Simulation summary

r2SCAN gives the (010) surface of NaNO2 (space group Imm2) (10.8 Å film) an E_vac − E_CBM of 4.28 eV. PBEsol predicts that the (001) surface of Ag2CO3 (space group P21/m) (4.9 Å film) has an E_vac − E_CBM of 4.30 eV.